Computed values

RPBE gives ruthenium grain-boundary diffusion along the CSL Σ5 (210)[001] symmetric tilt boundary in face-centred cubic iridium (remark: the same calculation in r2SCAN missed its lab check) an activation energy for migration of the Ru–vacancy pair on Ir sites along [001] of 1.33 eV, an activation energy for migration of the Ru–vacancy pair on Ir sites along [1-20] of 1.69 eV, a ruthenium interstitial or interstitialcy migration barrier in the [001] direction of 1.27 eV and a ruthenium interstitial or interstitialcy migration barrier in the [1-20] direction of 1.39 eV.